Simulation summary

Within GGA-PBEsol, chalcopyrite MgSnAs2 [I-42d, No. 122] is found to have a calculated smallest direct gap of 0.472 eV.
Within GGA-PBEsol, Ti2Al3Si [Pm, No. 6] is found to have a volume of 15 Å³/atom.